Simulation summary

We ran PBEsol on monoclinic MgCd2ZnO4 (Cm) and found that its mean distance from the O site to its 4 nearest neighbours is 2.092 Å.